CdBeO2 (space group Pna21) by r2SCAN with spin–orbit coupling -> band gap Eg including spin-orbit coupling (r2SCAN) 1.91 eV
Ga2Se5 (space group I4/m) by r2SCAN with spin–orbit coupling -> band gap Eg including spin-orbit coupling (r2SCAN) 1.87 eV
monoclinic C4H8N12O6 (space group P21/c) by r2SCAN with spin–orbit coupling -> band gap Eg including spin-orbit coupling (r2SCAN) 2.21 eV
monoclinic Hg2O4Pb (space group C2/m) by r2SCAN with spin–orbit coupling -> band gap Eg including spin-orbit coupling (r2SCAN) 0.31 eV
monoclinic C2H10O3S (space group P21/c) by r2SCAN with spin–orbit coupling -> band gap Eg including spin-orbit coupling (r2SCAN) 5.30 eV
Cd3Tl2Sb3 (space group C2/m) by r2SCAN with spin–orbit coupling -> band gap Eg including spin-orbit coupling (r2SCAN) 0.10 eV
RbLuO2 (space group P63/mmc) by r2SCAN with spin–orbit coupling -> band gap Eg including spin-orbit coupling (r2SCAN) 3.83 eV
hexagonal AsBa (space group P-6m2) by r2SCAN with spin–orbit coupling -> band gap Eg including spin-orbit coupling (r2SCAN) 0.51 eV
tetragonal KLiMgS2 (space group I-4m2) by r2SCAN with spin–orbit coupling -> band gap Eg including spin-orbit coupling (r2SCAN) 3.79 eV
RaPdTeO6 (space group P312) by r2SCAN with spin–orbit coupling -> band gap Eg including spin-orbit coupling (r2SCAN) 1.92 eV
hexagonal Al2P2Sr (space group P63/mmc) by r2SCAN with spin–orbit coupling -> band gap Eg including spin-orbit coupling (r2SCAN) 0.40 eV
monoclinic F8H2Na2Pd (space group C2/m) by r2SCAN with spin–orbit coupling -> band gap Eg including spin-orbit coupling (r2SCAN) 2.51 eV
orthorhombic Al5N3O3 (space group Pmm2) by r2SCAN with spin–orbit coupling -> band gap Eg including spin-orbit coupling (r2SCAN) 4.16 eV
monoclinic BaCu2F8 (space group C2) by r2SCAN with spin–orbit coupling -> band gap Eg including spin-orbit coupling (r2SCAN) 1.66 eV
AgTe2F9 (space group P-1) by r2SCAN with spin–orbit coupling -> band gap Eg including spin-orbit coupling (r2SCAN) 3.90 eV
rhombohedral O3TiZn (space group R-3c) by r2SCAN with spin–orbit coupling -> band gap Eg including spin-orbit coupling (r2SCAN) 2.77 eV; vs expt.: O3TiZn (R-3): band gap = 3.06 eV